Computed values

[r2SCAN ΔSCF on r2SCAN+rVV10 geometries] Mo(110) with one threefold-site O atom per two top-layer Mo atoms (2×1 periodicity), O atom (in C5MoO5; bonded to C, and to Mo of the surface; O-C 1.18 Å, O-surface Mo 2.46 Å) of reacted Mo(CO)6 (split into C5MoO5 (on Mo and O) and CO (on Mo)), at a coverage of 0.89/nm² (remark: not checked against measurements; other products may be lower): core-level O 1s binding-energy shift (relative to O bonded to C in gaseous hexacarbonylmolybdenum, after adding the adsorbate-free surface's work function) = -2.77 eV, initial-state part of the O 1s shift (relative to O bonded to C in gaseous hexacarbonylmolybdenum, after adding the adsorbate-free surface's work function) = -0.01 eV, final-state (screening) part of the O 1s shift (relative to O bonded to C in gaseous hexacarbonylmolybdenum, after adding the adsorbate-free surface's work function) = -2.76 eV
[PBEsol ΔSCF on r2SCAN geometries] monoclinic HZO (HfZrO4) in Pc, Ge dopant on a Hf site, polar orthorhombic phase, Hf and Zr in alternate (001) planes, charge 0, atom: O with 1 Ge at 1.86 Å, 1 Hf at 2.22 Å and 1 Zr at 2.26 Å, 1.9 Å from the defect (remark: such values missed their lab check): core-level O 1s binding-energy shift (relative to the same site in the perfect crystal) = 0.26 eV, core-level O 1s binding-energy shift (relative to the mean over O's sites in the perfect crystal) = 0.03 eV
[r2SCAN ΔSCF on HSE06 geometries] SiO2/Si0.75Ge0.25(001) strained to Si, O atom (bonded to 2 Si at 1.61 to 1.67 Å with an angle of 137°; 2.8 Å from the defect's centre; 0.7 Å into the amorphous SiO2 from the interface) at interstitial H (charge -1; 3.3 Å into the amorphous SiO2 from the interface) in a stack (remark: atoms' shifts narrowly missed their lab check; one small model of the interface; the alloy is an ordered stand-in; a bond of the stack has broken): core-level O 1s binding-energy shift (relative to the mean line inside the amorphous SiO2 without the defect) = -1.62 eV
[HSE06 ΔSCF on r2SCAN+rVV10 geometries] hydroxylated m-HfO2(001) at a bridging OH coverage of 7.6 nm⁻², O atom (in C2H3O2; bonded to C; accepting 2 H bonds from O) of reacted acetic acid (split into C2H3O2 (on Hf) and H (on O)), at a coverage of 0.95/nm² (remark: not checked against measurements; other products may be lower): core-level O 1s binding-energy shift (relative to O bonded to C in gaseous AcOH) = -1.51 eV
[PBEsol ΔSCF on r2SCAN geometries] Mo(110)/a-SiO2/Mo(110) stack with 1.8 extra O atoms per nm², O atom (bonded to 2 Si at 1.64 to 1.70 Å with an angle of 102°; 3.6 Å from the defect's centre; 3.2 Å into the amorphous SiO2 from the electrode's outer plane) at Cl on O's site (2.0 Å into the amorphous SiO2 from the electrode's outer plane) in a stack (remark: atoms' shifts narrowly missed their lab check; one small model of the interface; the stack has a lower, rebuilt form; includes a wider rearrangement of the stack; atoms move off their sites; a final state screened by an electron from the metal, up to 1 eV under the poorly screened one; the shift's zero is unsure by a few tenths of an eV): core-level O 1s binding-energy shift (relative to the mean line 3 to 5.5 Å from the metal in the amorphous SiO2 without the defect) = -1.33 eV, initial-state part of the O 1s shift (relative to the mean line 3 to 5.5 Å from the metal in the amorphous SiO2 without the defect) = -0.14 eV, final-state (screening) part of the O 1s shift (relative to the mean line 3 to 5.5 Å from the metal in the amorphous SiO2 without the defect) = -1.19 eV
[PBEsol ΔSCF on HSE06 geometries] Al2O3/In0.5Ga0.5As(001) stack (cation-terminated substrate), O atom (bonded to 2 Al at 1.78 to 1.90 Å and 1 In at 2.05 Å; 4.7 Å from the defect's centre; 1.4 Å into the amorphous Al2O3 from the interface) at an O vacancy (charge 0; 4.5 Å into the amorphous Al2O3 from the interface) in a stack (remark: atoms' shifts narrowly missed their lab check; one small model of the interface; the alloy is an ordered stand-in): core-level O 1s binding-energy shift (relative to the same atom without the defect) = -0.02 eV, initial-state part of the O 1s shift (relative to the same atom without the defect) = 0.00 eV, final-state (screening) part of the O 1s shift (relative to the same atom without the defect) = -0.02 eV
[r2SCAN ΔSCF on HSE06 geometries] a-HfO2/a-SiO2 stack, O atom (bonded to 3 Hf at 2.08 to 2.13 Å; 2.1 Å from the defect's centre; 5.2 Å into the amorphous HfO2 from the interface) at an O vacancy (charge +2; 5.5 Å into the amorphous HfO2 from the interface) in a stack (remark: atoms' shifts narrowly missed their lab check; one small model of the interface): core-level O 1s binding-energy shift (relative to the mean line inside the amorphous HfO2 without the defect) = 0.40 eV
[LAK ΔSCF on r2SCAN geometries] a-In–Ga–Zn–O with cation ratio In:Ga:Zn = 2:1:3, O atom (neighbours Zn at 2.01 Å (which has 4 O), Zn at 2.04 Å (5 O), In at 2.12 Å (5 O), In at 2.15 Å (5 O); 2.12 Å from the defect) at an O vacancy (charge +2; the missing O was bonded to 1 In, 1 Ga and 2 Zn; nearest metals Zn at 1.8 Å, In at 2.1 Å, Zn at 2.5 Å, Ga at 2.7 Å and Zn at 3.1 Å) (remark: not checked against measurements; a learned potential made the glass; includes a lasting rearrangement of the glass; without the cell's charged background, about 0.2 eV higher per unit of positive charge): core-level O 1s binding-energy shift (relative to its element's mean in the defect-free film) = 0.19 eV
[RPBE ΔSCF on r2SCAN+rVV10 geometries] adsorbate-free Ru(0001), O atom (bonded to C and Hf) of intact adsorbed Hf(OMe)4, at a coverage of 0.99/nm² (remark: not checked against measurements; the hole is probably overscreened in this small cell): core-level O 1s binding-energy shift (relative to O bonded to C and Hf in gaseous Hf(OMe)4, after adding the adsorbate-free surface's work function) = -0.58 eV
[LAK ΔSCF on r2SCAN geometries] a-In–Ga–Zn–O with cation ratio In:Ga:Zn = 3:1:2, hydroxyl's O at interstitial H (charge -1; with two electrons trapped on metals) (remark: a learned potential made the glass; without the cell's charged background, about 0.2 eV higher per unit of positive charge; most sites may ionize in a larger cell; some sites aren't minima in HSE06; some sites include a lasting rearrangement of the glass; most sites are probably less stable than at charge +1): core-level O 1s binding-energy shift (relative to its element's mean in the defect-free film, mean over 20 sites) = 1.42 eV, core-level O 1s binding-energy shift (relative to its element's mean in the defect-free film, lowest of 20 sites) = 0.48 eV, core-level O 1s binding-energy shift (relative to its element's mean in the defect-free film, highest of 20 sites) = 2.48 eV, core-level O 1s binding-energy shift (relative to its element's mean in the defect-free film, mean over the 6 sites where it's bonded to 2 In and 1 Zn) = 1.66 eV, core-level O 1s binding-energy shift (relative to its element's mean in the defect-free film, mean over the 3 sites where it's bonded to 1 In and 1 Ga) = 1.54 eV
[RPBE ΔSCF on r2SCAN+rVV10 geometries] clean TiN(100) surface, O atom (in CO; bonded to C) of the adsorbed product of the step Ru(dmbd)(CO)3 → Ru(dmbd)(CO)2* + CO* (dmbd = 2,3-dimethylbutadiene), at a coverage of 0.86/nm² (remark: not checked against measurements; the product may have lower forms): core-level O 1s binding-energy shift (relative to O bonded to C in gaseous Ru(dmbd)(CO)3, after adding the adsorbate-free surface's work function) = -3.47 eV
[HSE06 ΔSCF on r2SCAN geometries] amorphous In-Zn oxide (In:Zn = 1:1), O atom (neighbours Zn at 1.91 Å (which has 4 O), Zn at 1.93 Å (3 O), In at 2.19 Å (5 O), In at 2.41 Å (6 O); 3.43 Å from the defect) at an O vacancy (charge +2; the missing O was bonded to 2 In and 1 Zn; nearest metals In at 2.0 Å, In at 2.1 Å, Zn at 2.8 Å, Zn at 3.3 Å and Zn at 3.5 Å) (remark: not checked against measurements; a learned potential made the glass; without the cell's charged background, about 0.2 eV higher per unit of positive charge): core-level O 1s binding-energy shift (relative to its element's mean in the defect-free film) = 0.45 eV
[HSE06 ΔSCF] layer of (100)-oriented o-Hf0.5Zr0.5O2 with an amorphous SiO2 underlayer, O atom (bonded to 2 Zr at 2.02 to 2.11 Å and 1 Hf at 2.13 Å; 3.2 Å from the defect's centre; 1.9 Å into the orthorhombic Hf0.5Zr0.5O2 from the interface) at an O vacancy (charge -2; 0.3 Å into the orthorhombic Hf0.5Zr0.5O2 from the interface) in a stack (remark: atoms' shifts narrowly missed their lab check; one small model of the interface; the alloy is an ordered stand-in): core-level O 1s binding-energy shift (relative to the mean line inside the orthorhombic Hf0.5Zr0.5O2 without the defect) = -0.66 eV
[r2SCAN ΔSCF] a-In–Ga–Zn–O with cation ratio In:Ga:Zn = 3:1:1, O atom (neighbours Zn at 1.95 Å (which has 4 O), In at 2.11 Å (5 O), In at 2.15 Å (6 O), In at 2.20 Å (6 O); 2.27 Å from the defect) at an O vacancy holding one H (charge +1; as H on metal; the missing O was bonded to 1 In and 3 Zn; nearest metals Zn at 2.0 Å, Zn at 2.1 Å, Zn at 2.4 Å, In at 2.5 Å and In at 3.0 Å) (remark: not checked against measurements; a learned potential made the glass; without the cell's charged background, about 0.2 eV higher per unit of positive charge): core-level O 1s binding-energy shift (relative to its element's mean in the defect-free film) = 0.41 eV
[LAK ΔSCF on r2SCAN geometries] amorphous ternary oxide containing indium and zinc in a mole ratio of 1 to 2, O atom (neighbours Zn at 2.04 Å (which has 4 O), Zn at 2.08 Å (4 O), In at 2.19 Å (4 O), In at 2.20 Å (6 O); 2.49 Å from the defect) at an O vacancy (charge +2; the missing O was bonded to 4 In; nearest metals In at 2.4 Å, In at 2.4 Å, In at 2.5 Å, In at 2.7 Å and Zn at 3.0 Å) (remark: not checked against measurements; a learned potential made the glass; the structure isn't a minimum in HSE06; without the cell's charged background, about 0.2 eV higher per unit of positive charge): core-level O 1s binding-energy shift (relative to its element's mean in the defect-free film) = 0.26 eV
[r2SCAN ΔSCF] α-tin monoxide in P4/nmm, H interstitial, charge +1, atom: O with 1 H at 0.99 Å and 3 Sn at 2.24 to 2.34 Å, 1.0 Å from the defect (remark: such values missed their lab check): core-level O 1s binding-energy shift (relative to the perfect crystal) = 1.58 eV, initial-state part of the O 1s shift (relative to the perfect crystal) = 0.98 eV, final-state (screening) part of the O 1s shift (relative to the perfect crystal) = 0.60 eV
[r2SCAN ΔSCF on r2SCAN+rVV10 geometries] fluorinated wurtzite ZnO(10-10), with 11.9 F per nm², O atom (in ClMoO2; bonded to Mo) of reacted MoO2Cl2 (split into ClMoO2 (on F, O and Zn) and Cl (on Zn)), coverage 0.75 per nm² (remark: not checked against measurements; the surface is metastable, as it has a lower form; other products may be lower; less sure, as electrons probably drifted into a level that the hole pulls down): core-level O 1s binding-energy shift (relative to O bonded to Mo in gaseous MoO2Cl2) = -0.49 eV, final-state (screening) part of the O 1s shift (relative to O bonded to Mo in gaseous MoO2Cl2) = -1.40 eV
[PBEsol ΔSCF on r2SCAN+rVV10 geometries] hydroxylated MgO(111) surface with 13.1 bridging OH groups per nm², O atom (in C2F3O2; bonded to C, and to 3 Mg of the surface) of the adsorbed product of the step OH* + CF3COOH → O2CCF3* + H2O, at a coverage of 1.09/nm² (remark: not checked against measurements; the product may have lower forms): core-level O 1s binding-energy shift (relative to O bonded to C in gaseous CF3COOH) = -3.79 eV
[HSE06 ΔSCF] HfO2/SiO2 on Si(110), O atom (bonded to 2 Si at 1.62 to 1.64 Å with an angle of 140°; 3.3 Å from the defect's centre; 0.6 Å into the amorphous SiO2 from the Si/SiO2 interface at the channel's lower face) at a Si dangling bond (backed by three Si, a centre of the Pb family) (charge +1; 1.2 Å into the Si from the Si/SiO2 interface at the channel's lower face) in a stack (remark: atoms' shifts narrowly missed their lab check; one small model of the interface): core-level O 1s binding-energy shift (relative to the same atom without the defect) = 0.45 eV
[HSE06 ΔSCF] heterostructure of SiO2 on 4H-SiC with (11-20) substrate orientation, O atom (bonded to 2 Si at 1.63 to 1.64 Å with an angle of 138°; 2.7 Å from the defect's centre; 3.7 Å into the amorphous SiO2 from the interface) at interstitial C (charge 0; 4.7 Å into the amorphous SiO2 from the interface) in a stack (remark: atoms' shifts narrowly missed their lab check; one small model of the interface): core-level O 1s binding-energy shift (relative to the same atom without the defect) = -0.14 eV
[r2SCAN ΔSCF] monoclinic HfO2(010) sandwiched between TiN(001) electrodes with an excess of 3.7 O atoms/nm², O atom (bonded to 4 Hf at 2.05 to 2.22 Å; 2.6 Å from the defect's centre; 4.5 Å into the monoclinic HfO2(010) from the electrode's outer plane) at interstitial O (2.0 Å into the monoclinic HfO2(010) from the electrode's outer plane) in a stack (remark: atoms' shifts narrowly missed their lab check; one small model of the interface; includes a wider rearrangement of the stack; the shift's zero is unsure by a few tenths of an eV): core-level O 1s binding-energy shift (relative to the mean line 3 to 5.5 Å from the metal in the monoclinic HfO2(010) without the defect) = 0.46 eV
[LAK ΔSCF on r2SCAN geometries] InGaZnO4 (amorphous, quench rate = 270 K/ps), O atom (neighbours Ga at 1.86 Å (which has 4 O), Zn at 2.05 Å (5 O), Ga at 2.06 Å (3 O), In at 2.36 Å (5 O); 2.63 Å from the defect) at an O vacancy (charge 0; the missing O was bonded to 2 In, 1 Ga and 1 Zn; nearest metals Ga at 1.5 Å, Zn at 2.2 Å, In at 2.3 Å, In at 2.8 Å and Ga at 3.3 Å) (remark: not checked against measurements; a learned potential made the glass): core-level O 1s binding-energy shift (relative to its element's mean in the defect-free film) = -0.03 eV
[r2SCAN ΔSCF on r2SCAN+rVV10 geometries] adsorbate-free Cu(111), O atom (bonded to H and C, and to Cu of the surface) of intact adsorbed EtOH, at a coverage of 1.14/nm² (remark: not checked against measurements): core-level O 1s binding-energy shift (relative to O bonded to H and C in gaseous EtOH, after adding the adsorbate-free surface's work function) = -0.83 eV, initial-state part of the O 1s shift (relative to O bonded to H and C in gaseous EtOH, after adding the adsorbate-free surface's work function) = 2.16 eV, final-state (screening) part of the O 1s shift (relative to O bonded to H and C in gaseous EtOH, after adding the adsorbate-free surface's work function) = -2.99 eV
[LAK ΔSCF on r2SCAN geometries] amorphous ternary oxide containing indium and gallium in a mole ratio of 3 to 1, O atom (neighbours In at 2.00 Å (which has 5 O), In at 2.03 Å (5 O), In at 2.24 Å (6 O), In at 2.62 Å (6 O); 2.72 Å from the defect) at an O vacancy holding one H (charge +1; as H on metal; the missing O was bonded to 3 In; nearest metals In at 2.0 Å, In at 2.1 Å, In at 2.2 Å, In at 3.7 Å and In at 3.7 Å) (remark: not checked against measurements; a learned potential made the glass; without the cell's charged background, about 0.2 eV higher per unit of positive charge): core-level O 1s binding-energy shift (relative to its element's mean in the defect-free film) = -0.35 eV